Computed values

When CsClF2 (C2/m) is calculated with PBEsol (remark: without LO-TO splitting), the highest zone-center phonon is 456 cm⁻¹.

We ran r2SCAN on tetragonal B2AsSb (P-4m2, no. 115) and found that its elastic Debye temperature is 566.8 K.

When cubic CdPb3S4 (Pm-3m, no. 221) is calculated with HSE06, the calculated band gap is 0.00 eV.

We ran HSE06 on CaRu3B2 (P6/mmm) (remark: doubtful: it includes the strain energy of another functional's geometry) and found that its formation energy is -0.30 eV per atom.

When Ta2Sn2S7Se (P3m1) (+1.5% uniaxial strain along [11-20]) is calculated with r2SCAN+D3(BJ), the volume is 21.7 Å³ per atom.

When tetragonal ordered RbMgAs0.5Sb0.5 (P4mm, no. 99) is calculated with N12 (remark: doubtful), the static dielectric constant is 13.0.

We ran PBEsol on Rb2NaP (P63/mmc) (-1.5% biaxial strain in the (0001) plane) and found that its volume is 32.5 Å³ per atom.

We ran PET-OMat-S (machine-learned potential) on tetragonal ZrNb2N (P4/nmm, no. 129) (remark: without LO-TO splitting) and found that its highest zone-center phonon is 526 cm⁻¹.